Calculated properties

clean W(110) + 21.2 F/nm², recoil ejection of F from the surface, momentum imparted along the outward normal to the topmost atom, F, held to the surface by 1 F-W bond, 0.85 nm² surface cell at 0 K
functional: DFT-r2SCAN
bond length d_F–W to the substrate before the impulse: 1.84 Å
q(F) of the kicked atom (Bader partitioning, before recoil): -0.58 e
average net atomic charge (Bader) per W atom bonded to it before the recoil is applied: 3.02 e

am-In2O3, In atom (neighbours O at 2.08, 2.10, 2.14 and 2.30 Å; H at 1.88 Å; nearest metal In at 3.29 Å; 1.88 Å from the defect) at an O vacancy holding two H (charge +2; as one H on metal and a hydroxyl; the missing O was bonded to 3 In; nearest metals In at 2.2 Å, In at 2.3 Å, In at 2.4 Å, In at 3.2 Å and In at 3.2 Å)
functional: r²SCAN ΔSCF
remark: not checked against measurements; a learned potential made the glass; without the cell's charged background, about 0.2 eV higher per unit of positive charge
ΔEB(In 3d) with respect to the pristine-film In average: 0.37 eV

In-Zn-O in the amorphous phase (In:Zn at. ratio 1:5), Zn atom (bonded to 4 O; 2.74 Å from the defect) at interstitial H (charge -1; as a hydroxyl; nearest metals Zn at 2.4 Å, Zn at 2.4 Å, In at 2.6 Å, Zn at 2.7 Å and In at 2.9 Å)
functional: LAK on r²SCAN geometries
remark: such values missed their lab check; a learned potential made the glass; it may ionize in a larger cell; metals trap two of the electrons, and in HSE06 such forms are almost never as stable as charge +1
⁶⁷Zn NMR quadrupolar coupling parameter C_Q: 18.7 MHz

HCOOH* + O* → HCOO* + OH* on Mo(110) (6.2 O/nm² precoverage), slab cell with a surface area of 1.12 nm²
functional: harmonic transition-state theory on r²SCAN+rVV10//rev-vdW-DF2
remark: the same calculation in rev-vdW-DF2 missed its lab check on clean surfaces' barriers; the layer rearranges into a higher form than its reference, and a lower one may exist
lg(kf/s⁻¹) at 200 °C, site-normalised, unit coverages: 11.4
lg(kf/s⁻¹) at 300 °C, site-normalised, unit coverages: 11.7
lg(kf/s⁻¹) at 400 °C, site-normalised, unit coverages: 11.8

reaction ZrF* → Zr* + F* on Si-terminated ZrSi2(021) (axes c < a < b)
functional: harmonic transition-state theory on r²SCAN+rVV10//rev-vdW-DF2
remark: the same calculation in rev-vdW-DF2 missed its lab check on barriers
log10 kf(200 °C) in s⁻¹: -6.3
log10 kf(300 °C) in s⁻¹: -3.1
log10 kf(400 °C) in s⁻¹: -0.8
300 °C reverse rate constant per site at unit coverages, log10(k/s⁻¹): 5.1

CCHCHC* → CHCHC* + C* on an Si-terminated (10-11) surface of hexagonal-phase MoSi2
functional: r²SCAN+rVV10//rev-vdW-DF2
remark: not checked against measurements
reaction energy for separately adsorbed reactants and products: -0.27 eV

N replacing O near the interface of an amorphous Al2O3 layer on amorphous InGa3Zn2O8, d = 0.7 Å from interface 1 into a-Al2O3, local coordination 3 × Al
functional: DFT-HSE06
remark: one site in one model
total spin moment in charge state +1: 0.00 μB
minimum bond length at the N atom (N–O bond), charge state +1: 1.534 Å
IAO atomic charge of N for the defect in charge state +1: -0.61 e

the gas-phase dissociation PH2(hmds)⁺ → PH2 + hmds⁺ (rearranged), hmds: bis(trimethylsilyl)amido
functional: ωB97M-V//ωB97X-D3(BJ)
remark: not checked against measurements
dissociation energy D_0: 1.46 eV

layered hexagonal ZnO, held flat, with In substituted on 12.5% of cation sites and 6.25% of cation sites left vacant for charge compensation, σ = 0, single SQS configuration, Zn39In6O48
functional: r²SCAN+rVV10
Q_Bader(Zn), mean: 1.31 e
Q_Bader(In), mean: 1.89 e
Q_Bader(O), mean: -1.30 e

the first transition state in the aqueous cleavage of the Ge-Ge bond of Ge(GeH3)(OH)F-GeH3 (a cluster model of germanium) by HF2⁻, 3 further explicit waters, etchant at 1 mol/L, associative path; at this point: Ge-F forms and 2 H transfers
functional: ωB97M-V/SMD//B3LYP-D4
remark: the vibrations don't confirm a saddle
Ge-Ge WBO (bond to leaving group): 0.93
net atomic charge of the germanium centre from intrinsic atomic orbitals: 0.96 e
IAO charge on the leaving Ge: 0.27 e
WBI(Ge–F, forming): 0.07

gas-phase protolysis TaH3Cp2 + HCOOH → TaH3(HCOO)Cp + CpH
functional: ωB97M-V//ωB97X-D3(BJ)
remark: this method missed its lab check on activation energies; part of the path wasn't followed, so the barrier may be higher
enthalpy of activation at 298 K (singlet pathway, from separated reactants): 152.9 kJ/mol

OH-terminated β-Ga2O3(010) with 5.8 terminal and 5.8 bridging hydroxyls per nm², C atom (in C2H5Ga; bonded to 3 H and C) of the adsorbed product of the step O-H* + O-GaEt2* → (O)2GaEt* + C2H6 (earlier: GaEt3 binds at O-H and loses Et as C2H6), adsorbed at a surface density of 0.73 × 10¹⁴ per cm²
functional: r²SCAN ΔSCF on r²SCAN+rVV10 geometries
remark: its lab check passed, but had no case like this; the product may have lower forms
C 1s binding energy (referenced to the vacuum level of the adsorbate-free surface, calibrated to one measured line): 289.37 eV